| crystal | space group | system | method | result |
|---|---|---|---|---|
| rubidium cadmium tribromide (RbCdBr₃) | P4/mbm | - | DFT-r2SCAN | net magnetic moment 0.0 μB/atom |
| BaGa₂Te₄ | I422 | - | DD-r2SCANH with spin-orbit coupling | excess of the least direct gap over the band gap by DD-r2SCANH 0.60 eV |
| Zr₄Ru₄Ir₃As₆ | I4/mmm | - | DFT-PBE | net magnetic moment 0.0 μB/atom |
| PdBeSi | P6̄2m | - | DFT-r2SCAN | net magnetic moment 0.0 μB/atom |
| xenotime-type europium orthophosphate | - | - | DFT-r2SCAN | density 5.40 g/cm³; cohesive energy 5.79 eV/atom |
| RbAuCl₃ | C2/m | - | r2SCAN+rVV10 | formation energy -1.3 eV/atom |
| Cs₂Li₄Te₂Se | I4/mmm | - | DFT-r2SCAN | formation energy -1.3 eV/atom |
| LaNi₅As₃ | Cmcm | - | DFT-r2SCAN | formation energy -0.6 eV/atom |
| PrRe₂Si₂ | Imma | - | DFT-PBE | volume 18 Å³/atom |
| CaNi₄P₃ | P4/mmm | - | DFT-r2SCAN | density 5.80 g/cm³; cohesive energy 4.61 eV/atom; states at Fermi level 0.587 per eV per atom |
| ordered Hf₀.₅Zr₀.₅NiSi | P2₁/m | NM calculation | DFT-PBE | formation energy -0.9 eV/atom |
| Ca₂Pd₄GeSb | Pmn2₁ | - | DFT-r2SCAN | volume 20 Å³/atom |